VFe14Ga (Cmmm, No. 65) by DFT (r2SCAN) -> 3d-projected electron count per V site in the occupied bands 3.9, occupied V 3d band center relative to the Fermi level -2.59 eV, 3d-projected electron count per Fe site in the occupied bands 6.8, occupied Fe 3d band center relative to the Fermi level -2.46 eV, 4s-projected electron count per Ga site in the occupied bands 1.3, occupied Ga 4s band center relative to the Fermi level -7.85 eV
PtV2Te6 (C2/m, No. 12) by r²SCAN+rVV10 -> 5d-projected electron count per Pt site in the occupied bands 8.9, occupied Pt 5d band center relative to the Fermi level -3.96 eV, 3d-projected electron count per V site in the occupied bands 3.9, occupied V 3d band center relative to the Fermi level -1.45 eV, 5s-projected electron count per Te site in the occupied bands 1.9, occupied Te 5s band center relative to the Fermi level -11.24 eV
ordered Hf0.5Ti0.5Ta0.5Nb0.5 (P4mm, No. 99) by DFT (r2SCAN) -> 4d-projected electron count per Nb site in the occupied bands 4.5, occupied Nb 4d band center relative to the Fermi level -1.70 eV
Ag2Zr(PO4)2 (P-3) by DFT (r2SCAN) -> 2p-projected electron count per O site in the occupied bands 5.0, centroid of the occupied O 2p PDOS (E_VBM = 0) -3.50 eV
YbHfO3 (Pnma, No. 62) by DFT (r2SCAN) -> 5d-projected electron count per Yb site in the occupied bands 0.9, centroid of the occupied Yb 5d PDOS (E_VBM = 0) -6.65 eV, 4f-projected electron count per Yb site in the occupied bands 13.8, centroid of the occupied Yb 4f PDOS (E_VBM = 0) -0.09 eV, 5d-projected electron count per Hf site in the occupied bands 1.8, centroid of the occupied Hf 5d PDOS (E_VBM = 0) -7.15 eV
Mg2MnTaN4 (P2/m, No. 10) by DFT (r2SCAN) -> 3d-projected electron count per Mn site in the occupied bands 5.1, occupied Mn 3d band center relative to the Fermi level -3.94 eV, 5d-projected electron count per Ta site in the occupied bands 2.7, occupied Ta 5d band center relative to the Fermi level -5.48 eV, 2p-projected electron count per N site in the occupied bands 4.5, occupied N 2p band center relative to the Fermi level -4.40 eV
KY(BH4)4 (Cmcm) by DFT (r2SCAN) -> 1s-projected electron count per H site in the occupied bands 0.9, centroid of the occupied H 1s PDOS (E_VBM = 0) -1.96 eV
GaRh2O6 (P42/mnm) by DFT (r2SCAN) -> 4s-projected electron count per Ga site in the occupied bands 0.5, occupied Ga 4s band center relative to the Fermi level -6.63 eV, 4p-projected electron count per Ga site in the occupied bands 0.7, occupied Ga 4p band center relative to the Fermi level -4.98 eV, 4d-projected electron count per Rh site in the occupied bands 6.8, occupied Rh 4d band center relative to the Fermi level -3.56 eV
La6SbAs3S2 (C2/m, No. 12) by r²SCAN+rVV10 -> 5d-projected electron count per La site in the occupied bands 2.0, 4f-projected electron count per La site in the occupied bands 0.2, occupied La 4f band center relative to the Fermi level -2.19 eV, 5s-projected electron count per Sb site in the occupied bands 1.4, occupied Sb 5s band center relative to the Fermi level -9.02 eV, 5p-projected electron count per Sb site in the occupied bands 3.6
KCuPuTe3 (Cmcm, No. 63) by r²SCAN+rVV10 -> 3p-projected electron count per K site in the occupied bands 6.0, centroid of the occupied K 3p PDOS (E_VBM = 0) -13.96 eV, 3d-projected electron count per Cu site in the occupied bands 9.8, centroid of the occupied Cu 3d PDOS (E_VBM = 0) -2.17 eV, 6d-projected electron count per Pu site in the occupied bands 2.5, 5f-projected electron count per Pu site in the occupied bands 5.2
K2MgZrMo4O16 (C2/m, No. 12) by DFT (r2SCAN) -> 3p-projected electron count per K site in the occupied bands 6.0, centroid of the occupied K 3p PDOS (E_VBM = 0) -10.94 eV, 4d-projected electron count per Zr site in the occupied bands 1.7, centroid of the occupied Zr 4d PDOS (E_VBM = 0) -3.37 eV, 4d-projected electron count per Mo site in the occupied bands 3.4, centroid of the occupied Mo 4d PDOS (E_VBM = 0) -3.58 eV
Bi2Sb3 (Cm, No. 8) by r²SCAN+rVV10 -> 5p-projected electron count per Sb site in the occupied bands 3.3, occupied Sb 5p band center relative to the Fermi level -2.94 eV
BaPtSb (P-6m2, No. 187) by r²SCAN+rVV10 -> 5p-projected electron count per Ba site in the occupied bands 6.0, occupied Ba 5p band center relative to the Fermi level -13.24 eV, 5d-projected electron count per Pt site in the occupied bands 9.3, occupied Pt 5d band center relative to the Fermi level -2.72 eV, 5s-projected electron count per Sb site in the occupied bands 1.7, occupied Sb 5s band center relative to the Fermi level -9.30 eV
C12H19NO7 (P21) by r²SCAN+rVV10 -> 2p-projected electron count per C site in the occupied bands 2.6, centroid of the occupied C 2p PDOS (E_VBM = 0) -5.33 eV, 1s-projected electron count per H site in the occupied bands 0.7, centroid of the occupied H 1s PDOS (E_VBM = 0) -5.34 eV, 2p-projected electron count per O site in the occupied bands 4.5, centroid of the occupied O 2p PDOS (E_VBM = 0) -3.57 eV
ScHfCS (P-3m1, No. 164) by DFT (r2SCAN) -> 3d-projected electron count per Sc site in the occupied bands 1.7, occupied Sc 3d band center relative to the Fermi level -3.23 eV, 5d-projected electron count per Hf site in the occupied bands 2.9, 2p-projected electron count per C site in the occupied bands 3.5, occupied C 2p band center relative to the Fermi level -3.01 eV, 3p-projected electron count per S site in the occupied bands 4.7
Sr2CuHfS5 (Cmc21, No. 36) by DFT (r2SCAN) -> 3d-projected electron count per Cu site in the occupied bands 9.6, occupied Cu 3d band center relative to the Fermi level -2.39 eV, 5d-projected electron count per Hf site in the occupied bands 2.6, 3p-projected electron count per S site in the occupied bands 5.0, occupied S 3p band center relative to the Fermi level -2.53 eV
Sc4SnGe2 (I-42d, No. 122) by DFT (r2SCAN) -> 3d-projected electron count per Sc site in the occupied bands 1.8, occupied Sc 3d band center relative to the Fermi level -1.94 eV, 5s-projected electron count per Sn site in the occupied bands 1.4, occupied Sn 5s band center relative to the Fermi level -7.73 eV, 5p-projected electron count per Sn site in the occupied bands 3.3, occupied Sn 5p band center relative to the Fermi level -2.31 eV
RbKMnCl4 (P21/m, No. 11) by r²SCAN+U+rVV10 -> 3p-projected electron count per Cl site in the occupied bands 5.7, centroid of the occupied Cl 3p PDOS (E_VBM = 0) -1.93 eV
barium orthogermanate (Ba2GeO4) (P21/m, No. 11) by DFT (r2SCAN) -> 5p-projected electron count per Ba site in the occupied bands 5.9, centroid of the occupied Ba 5p PDOS (E_VBM = 0) -10.40 eV, 4s-projected electron count per Ge site in the occupied bands 0.5, centroid of the occupied Ge 4s PDOS (E_VBM = 0) -5.71 eV, 4p-projected electron count per Ge site in the occupied bands 1.0, centroid of the occupied Ge 4p PDOS (E_VBM = 0) -2.89 eV
calcium sulfate (CaSO4) (P6422, No. 181) by DFT (r2SCAN) -> 3p-projected electron count per S site in the occupied bands 1.2, centroid of the occupied S 3p PDOS (E_VBM = 0) -6.00 eV, 2p-projected electron count per O site in the occupied bands 5.0, centroid of the occupied O 2p PDOS (E_VBM = 0) -2.70 eV
LaGaO3 (Imma) by DFT (r2SCAN) -> 4p-projected electron count per Ga site in the occupied bands 0.7, centroid of the occupied Ga 4p PDOS (E_VBM = 0) -3.50 eV, 2p-projected electron count per O site in the occupied bands 4.9, centroid of the occupied O 2p PDOS (E_VBM = 0) -1.82 eV
Rb3Na2UF9 (P-3m1, No. 164) by r²SCAN+U -> 2p-projected electron count per F site in the occupied bands 5.6, centroid of the occupied F 2p PDOS (E_VBM = 0) -4.08 eV
FrV(PO4)2 (C2/m, No. 12) by r²SCAN+U -> 3d-projected electron count per V site in the occupied bands 2.8, centroid of the occupied V 3d PDOS (E_VBM = 0) -4.46 eV, 3p-projected electron count per P site in the occupied bands 1.0, centroid of the occupied P 3p PDOS (E_VBM = 0) -5.05 eV, 2p-projected electron count per O site in the occupied bands 4.9, centroid of the occupied O 2p PDOS (E_VBM = 0) -2.95 eV
NaBi(SeO4)2 (C2/m, No. 12) by DFT (r2SCAN) -> 2p-projected electron count per O site in the occupied bands 4.9, centroid of the occupied O 2p PDOS (E_VBM = 0) -2.51 eV